First-principles data

the third transition state in the aqueous cleavage of the Hf-O bond of Hf(OH)3-OZr(OH)3 (a cluster model of doped or mixed HfO2) by H3PO4, 3 further explicit waters, etchant at 1 mol/L, a path on which the metal first binds the new group; at this point: Hf-O breaks by ωB97M-V/SMD//B3LYP-D4 → WBI of the Hf–O bond to the leaving group 0.13, IAO charge on the central Hf atom 1.76 e, partial charge on the leaving oxygen from intrinsic atomic orbital analysis -0.68 e
intermediate (IM) on the aqueous-phase pathway for Hf–O bond breaking by H$_{3}$PO$_{4}$ in the Hf(OH)$_{3}$-OHf(OH)$_{3}$ cluster model of HfO$_{2}$, 6 further explicit waters, etchant at 1 mol/L, a path on which the metal first binds the new group; at this point: with the bond whole and a new group other than water on the metal by ωB97M-V/SMD//B3LYP-D4 → WBI of the Hf–O bond to the leaving group 0.53, IAO charge on the central Hf atom 1.73 e, partial charge on the leaving oxygen from intrinsic atomic orbital analysis -0.79 e